According to LDA, tetragonal Mo2HfSi2 [I4/mmm, no. 139] (keeping the HfNi2Si2 lattice) has a density of electronic states g(E) within roughly 0.2 eV on either side of the Fermi level of 0.805 states/eV per atom.
At the PET-OMAD-S (machine-learned potential) level, trigonal ordered PbSe0.25Te0.75 [P3m1, no. 156] (remark: doubtful) shows an E_f of -0.26 eV/atom.
At the PBEsol level, orthorhombic dicalcium silicide (-2% [010] uniaxial strain) (remark: doubtful: the gap is so narrow that the bands may be inverted) shows a mh* (harmonic average over directions) of 0.435 mₑ.
At the rSCAN level, trigonal ordered Cd0.5Zn0.5S [P3m1, no. 156] (remark: doubtful: it includes the strain energy of another functional's geometry) shows a structural energy difference relative to the R3m form of 0.42 meV/atom.
According to PBEsol0, trigonal Sr2GeMnO6 [P-3m1, no. 164] (under 4.5 GPa pressure) (remark: not the ground state) has a largest atomic spin magnetic moment of 2.584 Bohr magnetons.
At the PBE+D3(BJ) level, Al3B5N4P4 [Cm] shows a density of electronic states g(E) within roughly 0.4 eV on either side of the Fermi level of 0.140 states/eV per atom.
At the PBEsol level, rhombohedral ordered Cd0.5Zn0.5S0.5Se0.5 [R3m, no. 160] (ε_biax = +0.5% in the (0001) plane) (remark: without LO-TO splitting) shows a maximum zone-center phonon frequency (no LO-TO splitting) of 274 1/cm.
According to rSCAN, hexagonal ReWTe4 [P-6m2, no. 187] (under 1 GPa pressure) (remark: doubtful: the cells may be in different spin or electronic states, so their differences needn't come from the stated change) has a density of electronic states g(E) within roughly 0.2 eV on either side of the Fermi level of 0.297 states/eV per atom.
According to rev-vdW-DF2, Mo6GaAs [Pm-3] has a density of electronic states g(E) within roughly 0.2 eV on either side of the Fermi level of 0.468 states/eV per atom.
At the PBE level, tetragonal ordered MgSn0.5Si0.5N2 [I-4, no. 82] shows a bulk elastic modulus of 144 GPa.
According to r2SCAN, Mg4S3Te [Pm] (+0.75% uniaxial strain along [010]) has an electron effective mass m* of 0.26 mₑ.
According to PBE, L1₁-ordered CuPt (ε_biax = +1% in the (0001) plane) has a strain along the (0001) plane normal of -0.847 %.
According to PBEsol, monoclinic ordered Cd1.5Mg0.5SnO4 [Pm, no. 6] (remark: doubtful) has a mh* (harmonic average over directions) of 2.842 mₑ.
At the PBE+U level, rhombohedral NbSnCrO6 [R3, no. 146] shows a lattice parameter a of 10.28 Å and a lattice parameter c of 12.09 Å.
At the r2SCAN level, monoclinic VTa3O8 [P2/m, no. 10] (ε_biax = -2% in the (001) plane) (remark: doubtful) shows an energy relative to the unstrained structure of 6.608 meV/atom.
At the r2SCAN level, a sheet of Ga4TeSeS2 shows a mh* (harmonic average over directions) of 0.233 mₑ.
According to PET-OMat-S (machine-learned potential), RuNiCu2Al4 [Pmmm] has an isotropic shear modulus μ (Hill approximation) of 67.18 GPa, a Hill Young's modulus EH of 175.1 GPa, a νH of 0.303, a longitudinal sound speed in the polycrystalline material of 6.140 km s⁻¹, a vt (polycrystal) of 3.265 km s⁻¹ and a ΘD (elastic) of 461.9 K.
At the r2SCAN level, wurtzite gallium(III) antimonide (remark: doubtful: it includes the strain energy of another functional's geometry) shows an E_f of -0.23 eV/atom. In experiments on GaSb (F-43m), the formation enthalpy is -41.8 kJ/mol (298 K).
At the PBEsol level, trigonal ordered Cd0.5Hg0.5Se [P3m1, no. 156] shows a lowest optical phonon frequency at Γ (imaginary shown as negative) of 25.73 1/cm.
According to HSE06, monoclinic SnSi2O6 [C2, no. 5] has a calculated direct gap Eg,dir of 5.433 eV.
At the PBE level, Mg3SSeTe [P3m1] shows a calculated band gap of 1.43 eV.
At the PBE+U level, orthorhombic Ti3CaBa2O9 [Cmm2, no. 35] shows a cell volume per atom of 12.9 A^3/atom.
According to r²SCAN+rVV10, tetragonal InSc2YN4 [I4/mmm, no. 139] (shear strain of +2.25% between the [110] and [001] directions) (remark: doubtful) has a mh* (harmonic average over directions) of 0.531 mₑ.
At the PBEsol level, rhombohedral Pt2LaSi [R-3m, no. 166] (+1% [11-20] uniaxial strain) shows a cell volume per atom of 19.9 A^3/atom.
At the WC level, C14 Mn2Ta (ε_biax = +0.8% in the (0001) plane) shows a calculated band gap of 0.00 eV.
At the HSE06@PBE level, monoclinic GeSi2O6 [C2, no. 5] (+2% [001] uniaxial strain, lateral dimensions fixed) shows a calculated direct gap Eg,dir of 6.807 eV.
According to PBE+D3(BJ), trigonal SnIn6Au2 [P-3m1, no. 164] has a density of electronic states g(E) within roughly 0.4 eV on either side of the Fermi level of 0.325 states/eV per atom.
At the HSE06@PBE level, a sheet of SbI3 shows a conduction band minimum below the vacuum level of 3.74 eV.
According to r2SCAN, tetragonal PbHfSr2O6 [P4/mmm, no. 123] (remark: doubtful) has a mh* (harmonic average over directions) of 0.555 mₑ.
At the PBEsol level, cubic tricesium hexafluoroaluminate [Fm-3m, no. 225] (-1% [111] uniaxial strain) shows a lowest optical phonon frequency at Γ (imaginary shown as negative) of -50.22 1/cm, an average electronic part of the relative permittivity of 2.334, a zero-frequency electronic refractive index (directional average) of 1.528 and a birefringence Δn (ne − no) of 0.002.
At the PBEsol level, tetragonal YGdSi4 [I-4m2, no. 119] (shear strain of +1.12% between the [001] and [100] directions) shows a density of electronic states g(E) within roughly 0.2 eV on either side of the Fermi level of 0.473 states/eV per atom, a spin polarisation of the electronic states near the Fermi level of -13.32 %, a largest atomic spin magnetic moment of 6.722 Bohr magnetons, an energy relative to the unstrained structure of 0.200 meV/atom and a shear component of the stress tensor of 0.311 GPa.
According to PBE+D4, InGa3AlSb5 [Imm2] (-1.2% biaxial strain in the (001) plane) (remark: doubtful) has an energy relative to the unstrained structure of 2.167 meV/atom.